{"formula": "FeCo", "case": "(110) surface slab, thickness t ≈ 8 Å", "xc": "PBE", "electronic DOS in a window of about ±0.2 eV centered on the Fermi energy [states/eV per atom]": 0.687, "spin polarization around the Fermi energy [%]": -55.98, "maximum local spin moment [μB]": 2.837}
{"formula": "Fe3NiAs2", "sg": "Pmn21", "xc": "PBEsol", "net magnetic moment μ [Bohr magnetons per atom]": 0.67}
{"formula": "parascandolaite (KMgF₃)", "xc": "PBEsol", "a-axis lattice constant [Å]": 3.991, "crystallographic density Dx [g/cm3]": 3.144, "average nearest-neighbor distance [Å]": 2.161, "average distance from Mg to its 6 nearest neighbors [Å]": 1.996, "experiment": "a = 3.989 Å (cubic perovskite), density 3.151 g/cm³ (perovskite, single crystal, 298 K, bulk density)"}
{"formula": "ordered Mg₀.₂₅Zn₀.₇₅Te", "sg": "I4̄2m", "case": "neutral interstitial zinc, 32-atom supercell, referenced to the pure elements", "xc": "PBEsol", "E_form [eV]": 1.83}
{"formula": "(112̄0) HfMoN₂ surface", "sg": "P6̄m2", "case": "5.9 Å slab", "xc": "r2SCAN", "electronic DOS in a window of about ±0.2 eV centered on the Fermi energy [states/eV per atom]": 0.805}
{"formula": "YSc₂N₃", "sg": "I4/mmm", "xc": "PBEsol", "V/N [Å3/atom]": 12.3}
{"formula": "ordered BaSe₀.₅S₁.₅", "sg": "P1", "xc": "PET-MAD-S 1.6 (machine-learned potential)", "bulk modulus K [GPa]": 34}
{"formula": "GeSi₂N₄", "sg": "Pm", "xc": "r2SCAN", "calculated largest energy gap near the Fermi level [eV]": 4.200, "calculated energy gap between occupied and unoccupied states [eV]": 4.200}
{"formula": "(111) vacancy-ordered double perovskite Cs₂SnCl₆ surface", "case": "11.9 Å slab", "xc": "PBEsol", "electron affinity χ [eV]": 4.03}
{"formula": "AgBiS2", "sg": "R-3m", "case": "(11-20) surface, 8.3 Å film", "xc": "PBEsol", "valence band maximum below the vacuum level [eV]": 5.21}
{"formula": "(112̄0) WC-type TaC surface", "case": "6.0 Å slab", "xc": "RPBE", "E_vac − EF [eV]": 3.33, "experiment": "TaC (Fm-3m): work function 3.8 eV"}
{"formula": "ordered HfGe₀.₅Si₁.₅N₄", "sg": "Pm", "xc": "PBE", "remark": "doubtful", "mh* (harmonic average over directions) [m_e]": 1.447}
{"formula": "ordered NbAs₁.₅P₀.₅", "sg": "C2/m", "xc": "PBE", "heat of formation [eV per atom]": -0.58}
{"formula": "Tl₄O₃", "sg": "P2₁/m", "case": "two-dimensional (2D) nanosheet, 1L", "xc": "rev-vdW-DF2", "valence band maximum below the vacuum level [eV]": 4.79}
{"formula": "matlockite-type CaHBr", "case": "two-dimensional (2D) nanosheet, 2L", "xc": "r2SCAN+D4", "valence band maximum below the vacuum level [eV]": 7.22}
{"formula": "CuCl", "sg": "P4₂/ncm", "case": "two-dimensional (2D) nanosheet, 2L", "xc": "LDA", "valence band maximum below the vacuum level [eV]": 6.10}
{"formula": "Sn2Si3C4Ge", "sg": "P1", "xc": "PBE", "CBM effective mass [m_e]": 0.28}
{"formula": "HfSn2SiO8", "sg": "Pmmm", "xc": "MACE-MPA-0 (machine-learned potential)", "V/N [Å3/atom]": 11.6}
{"formula": "(001) CrB surface", "sg": "Cmcm", "case": "11.6 Å slab", "xc": "r2SCAN", "remark": "doubtful: it includes the strain energy of another functional's geometry", "γ_surf [J m-2]": 3.71}
{"formula": "(100) D0a MoNi₃ surface", "case": "8.5 Å slab", "xc": "MACE-MPA-0 (machine-learned potential)", "γ_surf [J m-2]": 2.36}
{"formula": "(112̄0) rosiaite-type CaSb₂O₆ surface", "case": "5.3 Å slab", "xc": "PBE+D4", "electron affinity χ [eV]": 5.45}
{"formula": "MoCrSiGe", "sg": "P2₁", "xc": "PBEsol", "remark": "doubtful: it includes the strain energy of another functional's geometry", "heat of formation [eV per atom]": -0.18}
{"formula": "Ti₃Ta₃Ru₄Cu₂", "sg": "P3̄m1", "case": "neutral titanium vacancy (8-fold site), 36-atom supercell, referenced to the pure elements", "xc": "PBE", "E_form [eV]": 2.38}
{"formula": "(100) K₂S₃ surface", "sg": "Cmc2₁", "case": "3.6 Å slab", "xc": "SevenNet-l3i5 (machine-learned potential)", "γ_surf [J m-2]": 0.23}